Simulation summary

crystal	symmetry	system	theory	remark	result
Ag5InAsO6	P312, no. 149	+1.5% biaxial strain in the (0001) plane, other dimensions held	SevenNet-0 (machine-learned potential)	-	energy relative to the unstrained cell 4.644 meV/atom; mean in-plane stress, positive in tension 3.390 GPa
Ga4InN5	R-3m, no. 166	+1% biaxial strain in the (0001) plane	PET-OMat-S (machine-learned potential)	-	energy relative to the unstrained cell 3.111 meV/atom; mean in-plane stress, positive in tension 4.670 GPa
ZnTe	F-43m, no. 216	+1.5% biaxial strain in the (001) plane	bond-order (force field)	-	energy relative to the unstrained cell 2.405 meV/atom; mean in-plane stress, positive in tension 0.904 GPa
HfSnSSe3	-	2D sheet, +1.5% biaxial strain in its plane	GGA-PBE	-	energy relative to the unstrained cell 1.487 meV/atom; mean in-plane stress, positive in tension 0.389 N/m
InGaSe2	P3m1, no. 156	+3% uniaxial strain along [11-20]	PBEsol+D3(BJ)	-	energy relative to the unstrained cell 4.480 meV/atom; uniaxial stress, positive in tension 1.825 GPa
rhombohedral AlF3	-	+0.75% shear strain between [1-100] and [11-20]	GGA-PBEsol	-	energy relative to the unstrained cell 0.147 meV/atom; shear stress 0.568 GPa
SnSi2O6	C2, no. 5	-1.6% biaxial strain in the (001) plane	rigid-ion Morse (force field)	doubtful: it relaxed to a cell whose proportions differ from the given one's by over 8%	energy relative to the unstrained cell 1.462 meV/atom; mean in-plane stress, positive in tension -0.984 GPa
stannite-type Cu2ZnGeTe4	-	+3% uniaxial strain along [001]	GGA-PBEsol	-	energy relative to the unstrained cell 3.134 meV/atom; uniaxial stress, positive in tension 1.308 GPa